Calculated properties

We ran r2SCAN meta-GGA on In4BiS3 in I4/mmm, #139 (at 1.5 GPa) and found that its change in volume is -2.409 %.
We ran HSE06 hybrid DFT on Sc4In3N7 in I4/mmm, #139 (I4/mmm order with 19% unlike pairs) and found that its volume is 11.9 Å³ per atom.
We ran DFT-LDA on HfSSe in P2, #3 and found that its shear modulus (Hill average) is 9.58 GPa, its Young's modulus (Hill average) is 25.51 GPa and its Poisson's ratio (Hill average) is 0.332.
When Ti2MnCoSb2 in R3m, #160 is calculated with SevenNet-0 (machine-learned potential), the elastic constant C44 is 41.04 GPa, the Poisson's ratio (Hill average) is 0.356, the longitudinal speed of sound in a polycrystal is 4.761 km/s, the transverse speed of sound in a polycrystal is 2.248 km/s and the elastic Debye temperature is 293.3 K.
When H2GaCl5 in P1, #1 is calculated with HSE06+D3, the theoretical band gap is 5.98 eV.
We ran r2SCAN+rVV10 on InSbSe2 in R3m, #160 (on the lattice of InSbS2) and found that its theoretical band gap is 0.00 eV.
We ran r2SCAN meta-GGA on Au2In2C3 in R3m, #160 (remark: doubtful: the average over energy may be far from the value at the Fermi level itself, and can even change the other way) and found that its density of states within about 0.2 eV of the Fermi level is 0.332 states/eV per atom.
When C6H6N2O2Te in P-1, #2 (-1% biaxial strain in the (001) plane) is calculated with rVV10, the mean electron mass is 2.20 electron masses.
We ran DFT (PBEsol) on Zr2Pt6B in Fm-3m, #225 and found that its energy of formation is -0.76 eV per atom.
We ran PET-OMat-S (machine-learned potential) on CsFe2Sb2 in I4/mmm, #139 (remark: doubtful: it relaxed to a cell whose proportions differ from the given one's by over 8%) and found that its bulk modulus is 30 GPa.
We ran MN12-SX on Ba3BiO in Pm-3m, #221 (+2% biaxial strain in the (111) plane) and found that its theoretical band gap is 0.00 eV.
When Na4CdAs2 in R-3m, #166 is calculated with HSE06 hybrid DFT, the elastic Debye temperature is 216.5 K.
We ran rev-vdW-DF2 on Cu2Ga2S5 in P63/mmc and found that its density of states within about 0.4 eV of the Fermi level is 0.468 states/eV per atom.
When Sr2Ca2Sb2S in I4/mmm, #139 (+6.75% shear strain between [001] and [110]) is calculated with r2SCAN meta-GGA, the theoretical band gap is 1.10 eV.
When rock-salt YN in Fm-3m (-1% uniaxial strain along [001]) is calculated with r2SCAN meta-GGA, the energy relative to the unstrained cell is 1.428 meV/atom and the uniaxial stress, positive in tension is -3.181 GPa.
We ran r2SCAN meta-GGA on Ca3Cu2O5 in Immm, #71 (-1% biaxial strain in the (010) plane) and found that its longest distance from O to its first shell of neighbours is 1.923 Å and its strain normal to the (010) plane is 0.613 %.
When SrCa2PbTe4 in P2/m, #10 is calculated with DFT (PBEsol), the hole mass (harmonic mean over directions) is 0.571 m_e, the shear modulus (Hill average) is 22.99 GPa, the Young's modulus (Hill average) is 57.91 GPa, the Poisson's ratio (Hill average) is 0.260 and the longitudinal speed of sound in a polycrystal is 3.575 km/s.
When W2CoAl3 in R-3m, #166 is calculated with SevenNet-l3i5 (machine-learned potential) (remark: without LO-TO splitting), the top optical phonon is 563 cm⁻¹.
We ran DFT (PBEsol) on CuGa4MnSe8 in R3m, #160 and found that its net moment is 0.25 μB per atom.
We ran DFT (PBEsol) on BaSrAu2S2Br2 in P4mm, #99 and found that its theoretical band gap is 0.00 eV.
We ran HSE06 hybrid DFT on Y2CoMnO6 in R-3, #148 (remark: doubtful: it includes the strain energy of another functional's geometry) and found that its energy of formation is -2.58 eV per atom.
When Sc3CP in Cmcm, #63 is calculated with r2SCAN meta-GGA, the lattice constant a is 3.522 Å, the lattice constant b is 11.07 Å, the lattice constant c is 8.531 Å, the density is 3.551 g/cm³ and the mean distance to the nearest neighbour is 2.363 Å.
When MgZrTe2 in P63/mmc is calculated with MS2, the volume is 24.8 Å³ per atom.
We ran PET-OMAD-S (machine-learned potential) on Zr2Nb2CN in P3m1, #156 and found that its energy of formation is -0.87 eV per atom.
When monoclinic AlNbO4 (+0.8% uniaxial strain along [010]) is calculated with r2SCAN meta-GGA, the longest distance from Al to its first shell of neighbours is 1.962 Å and the mean transverse strain is -0.204 %.
When MoRuIrO6 in P-3m1, #164 (P-3m1 order with 0% unlike pairs) is calculated with MACE-MPA-0 (machine-learned potential), the volume is 10.1 Å³ per atom.
When NiAgPd2In2 in P3m1, #156 is calculated with DFT (PBEsol), the energy of formation is -0.31 eV per atom.
We ran PBEsol+D3(BJ) on Cu4P2BrCl in I-4, #82 and found that its density of states within about 0.2 eV of the Fermi level is 0.426 states/eV per atom.
We ran PBEsol+SOC on Co2CuIn in P4/mmm, #123 and found that its net moment is 0.68 μB per atom.
We ran MACE-MPA-0 (machine-learned potential) on La2Co3Ga in R-3m, #166 and found that its shear modulus (Hill average) is 24.14 GPa, its Young's modulus (Hill average) is 66.68 GPa, its elastic constant C11 is 135.9 GPa, its elastic constant C12 is 60.36 GPa, its elastic constant C13 is 72.40 GPa and its elastic constant C33 is 166.5 GPa.
We ran SCAN on Hg2SnS2Te in I4/mmm, #139 and found that its theoretical band gap is 0.00 eV.
We ran rMS-RPBEl on InB7P6As2 in P3m1, #156 (+1.6% biaxial strain in the (0001) plane, other dimensions held) and found that its density of states within about 0.4 eV of the Fermi level is 0.113 states/eV per atom.